DD-r2SCANH gives a neutral Ba interstitial in Ba2SrCaSe4 in P2/m (32-atom cell) (remark: doubtful: the moment doesn't fit the electron count, so bands are partly filled on this k-mesh) a calculated widest DOS gap near the Fermi level EF of 2.549 eV, a calculated energy gap between occupied and unoccupied states of 0.000 eV, a total spin magnetic moment of the cell of 1 μB and a largest local spin magnetic moment μ_spin of 0.138 μB. r²SCAN predicts that the (010) Sc6SeS5 surface in No. 12 (16.5 Å film) has a workfunction of 2.77 eV. GGA-PBEsol gives Ba4Sn3SiGe4 in No. 1 a cell volume per atom of 29.7 Å^3/atom. MVS gives the (11-20) CaHgBr2 surface in No. 166 (8.3 Å film) an E_vac − E_CBM of 2.34 eV. HSE predicts that Nb8Fe in No. 69 has a calculated bandgap energy of 0.00 eV. PET-OMat-S (machine-learned potential) predicts that CdHgZn2Te4 in No. 82 has an E_form of -0.39 eV atom⁻¹. GGA-PBEsol predicts that Ba3Ag7In2 in No. 166 has a C33 of 96.19 GPa, a C44 of 21.05 GPa, a ν (Hill average) of 0.354, a polycrystalline P-wave velocity of 3.020 km s⁻¹, a S-wave velocity of the polycrystalline material of 1.435 km s⁻¹ and a θD from the mean sound velocity of 166.0 K. r²SCAN gives the (010) surface of HfGeO4 in Cmmm (6.6 Å film) an average nearest-neighbor distance of 1.898 angstrom, a geometric slab thickness excluding atomic radii of 6.068 angstrom and a min. internuclear distance of 1.823 angstrom. PBEsol+DMFT gives Sc4MnAl3 in No. 123 a largest persistent d-electron local moment in the paramagnet of 3.136 μB and a max. instantaneous d moment of 3.393 μB. WC gives a sheet of Sn5GeS6 (remark: doubtful) an E_vac − E_CBM of 3.18 eV. SevenNet-l3i5 (machine-learned potential) predicts that Fe substituting for Pd in Y2PdAu3Al4 in P-4m2 (1 in 4) has a substitutional energy of 1.31 eV. SevenNet-l3i5 (machine-learned potential) gives Mn6Sn2CN in C2/m an E_form of -0.11 eV atom⁻¹.